Calculated properties

Formula & Case & Method & Remark & r(F-Mo) [Å] & Fluorine–aluminum bond distance to the surface [Å] & Vertical position with respect to the top non-H surface atom prior to adsorption [Å] \\
\hline
bare α-Al2O3(0001) & F atom (bonded to Mo, and to Al of the surface; one of 2 alike) of intact adsorbed MoF6, coverage 0.73 per nm² & r2SCAN+rVV10 & partly dissociated, with a bond stretched by over 18%; at best metastable, as a reacted form is lower; a bond of the surface opens & 2.15 & 1.77 & 2.0 \\